First-principles data

GW (G0W0@PBE) gives MgSnO3 (magnesium metastannate) (P4mm) a calculated bandgap energy of 2.67 eV. Measurements on MgSnO3 (phase not stated) find an optical gap of 3.38 eV (film, direct allowed, spray-deposited from 1:1 Mg:Sn solution, annealed at 500 C, Tauc plot). LDA predicts that TiSnPtS6 (P3m1) ((0001) plane strained biaxially by +0.8%) has a calculated bandgap energy of 0.20 eV. HSEsol gives ordered Mo0.75W0.25O3 (Cm) a calculated bandgap energy of 2.92 eV. r2SCAN0 predicts that Rb3ReO4 (Imm2) (ε_[001] = -1.2%, uniaxial) has a calculated bandgap energy of 4.09 eV. r2SCAN+SOC predicts that Nb2TaSiGe5 (C2) (+2.4% biaxial strain parallel to (001), zero out-of-plane strain) has a calculated bandgap energy of 0.00 eV. DD-RSH-CAM gives Na2H16SO12 (P-1) ((001) plane strained biaxially by +1.5%) a calculated bandgap energy of 10.63 eV. LDA gives Cr2AgS4 (Fd-3m) (parallel magnetic moments) a calculated bandgap energy of 0.00 eV. HISS gives FeCo3Pt (P21/m) ((001) plane strained biaxially by -1.5%) a calculated bandgap energy of 0.00 eV. PBEsol gives TiVNi2Si4 (P4/mmm) (ordered P4/mmm structure with 33% unlike-atom pairs) a calculated bandgap energy of 0.00 eV. PBEsol gives LaSc3As4Se4 (Pm) ((010) plane strained biaxially by +0.75%) a calculated bandgap energy of 0.00 eV. r2SCANh gives CuTeBiSe (R3m) a calculated bandgap energy of 1.08 eV. HSE06 predicts that Si2C3 (C2/m) has a calculated bandgap energy of 1.91 eV. HSE06 predicts that Ba4YSbSe8 (Cmmm) has a calculated bandgap energy of 0.34 eV. HSE06 predicts that Hg2ZnSb2 (P3m1) ((0001) plane strained biaxially by +1%) has a calculated bandgap energy of 0.00 eV. HSE06 gives VCoNiSi3 (R3m) a calculated bandgap energy of 0.27 eV. PBEsol+DMFT predicts that CdRh2Se4 (C2/m) has a calculated bandgap energy of 0.23 eV.